Calculated properties

1. NiCu3 [I4/mmm], neutral Cu vacancy, site 4d at 0 0.5 0.25, Cu-rich: r2SCAN formation energy without structural relaxation 1.49 eV, variation of the total magnetic moment 0.0 μB